Calculated properties

| formula | system | method | remark | result |
|---|---|---|---|---|
| an O vacancy with added NH near the interface of amorphous HfO2 on amorphous In3GaZn2O8 | 0.5 Å into the amorphous In3GaZn2O8 from interface 1 | r²SCAN | one site in one model; one charge is only metastable; the glass itself may hold the carrier; the passivant doesn't stay bonded at the defect; the same calculation in HSE06 missed its lab check | trap energy E_T − E_V for the +1/0 transition, with respect to the a-In3GaZn2O8 valence band -0.47 eV |
| indium vacancy (V_In) close to the interface between amorphous Al2O3 and amorphous In3GaZn2O8 | 2.3 angstroms inside the In3GaZn2O8 (amorphous) from interface 1 | HISS | one site in one model; the defect moves or rebonds away from this site; includes a wider rearrangement of the stack; the same calculation in HSE06 missed its lab check | trap energy E_T − E_V for the +2/+1 transition, with respect to the a-In3GaZn2O8 valence band 1.29 eV |